When In substituting for Cd in CdZn5STe5 (space group P3m1) (1 in 4) is calculated with HSE, the calculated electronic gap between occupied and empty levels is 0.000 eV.

When Pb4Se5Sn (space group R-3m) is calculated with GGA-PBEsol, the calculated electronic gap between occupied and empty levels is 0.017 eV.

We ran GGA-PBEsol on a neutral Bi vacancy in GeBiSbTe4 (space group R3m) (28-atom cell) and found that its calculated electronic gap between occupied and empty levels is 0.000 eV.

We ran GGA-PBEsol on Sb4Se3Te3 (space group P-1) and found that its calculated electronic gap between occupied and empty levels is 0.094 eV.

We ran SCAN on Ge-site Ga (GaGe) (site 7 of 10) in Ge5Si (space group P3m1) (10% Ga-doped) and found that its calculated electronic gap between occupied and empty levels is 0.000 eV.

We ran DFT-LDA on S-site Sb (SbS) (site 1 of 6) in Cd5HgS6 (space group P3m1) (1/18 substitution) and found that its calculated electronic gap between occupied and empty levels is 0.000 eV.

We ran r²SCAN on a neutral Si vacancy in Mg2Si (space group Fm-3m) (24-atom cell) (remark: doubtful: the moment doesn't fit the electron count, so bands are partly filled on this k-mesh) and found that its calculated electronic gap between occupied and empty levels is 0.000 eV.

We ran PBE+D3 on O-site N (NO) (5-fold site) in Na3O4Sb (space group P2/c) (12.5% N-doped) and found that its calculated electronic gap between occupied and empty levels is 0.662 eV.

We ran GGA-PBEsol on Te-site P (PTe) (site 2 of 6) in a sheet of Bi2InSbTe6 (1/12 substitution) and found that its calculated electronic gap between occupied and empty levels is 0.000 eV.

When Sn-site Al (AlSn) in Se2Sn (space group I41/amd) (1/8 substitution) is calculated with GGA-PBE, the calculated electronic gap between occupied and empty levels is 0.000 eV.

When pyrite-type OsS2 (space group Pa-3) is calculated with SCAN, the calculated electronic gap between occupied and empty levels is 0.141 eV.

We ran GGA-PBEsol on As-site Sn (SnAs) in AsMg3Sb (space group Pm) (1/6 substitution) and found that its calculated electronic gap between occupied and empty levels is 0.000 eV and its calculated largest energy gap near the Fermi level is 0.202 eV.

When a neutral S-on-Ni antisite defect (SNi) in NiPS3 (space group C2/m) (cell size N_atoms = 30) is calculated with vdW-DF2, the calculated electronic gap between occupied and empty levels is 0.176 eV.

We ran LAK on Se-site As (AsSe) in ordered SnSe0.5Te0.5 (space group R-3m) (1/7 substitution) and found that its calculated electronic gap between occupied and empty levels is 0.000 eV.

We ran DFT-LDA on As substituting for S (next to 3 Mo) in W3MoS2Se6 (space group P3m1) (1 in 6) and found that its calculated electronic gap between occupied and empty levels is 0.000 eV.

We ran GGA-PBE on a neutral Si-on-Fe antisite defect (SiFe) in ε-FeSi (cell size N_atoms = 32) and found that its calculated electronic gap between occupied and empty levels is 0.000 eV.